crystal  symmetry  system  method  result
BiAsF₁₀  P4/m, No. 83  -  DFT-r2SCAN  average electron effective mass 1.23 m0
hafnium zirconium oxide (HfZrO₄)  Pmmn, No. 59  (100) surface, 3.6 Å thick  DFT-PBE  electron affinity (EA) 2.48 eV
zincblende GaSb  -  -  DFT-PBEsol  highest zone-center phonon frequency of the computed cell 219.6 cm⁻¹
barium lead titanium oxide (Ba₂PbTiO₆)  P4mm, No. 99  neutral missing O atom (6-fold site), vs. pure elements, 40 atoms/cell  DFT-r2SCAN  E_f 2.36 eV